Calculated properties

Formula, Symmetry, Theory, Remark, Enthalpy of mixing ΔH_mix from the I-42m end members KLaZr2O6 and KLaTi2O6 [meV/atom]
TiZrLaKO6, I-4, PBEsol+U, doubtful: it includes the strain energy of another functional's geometry, 5.284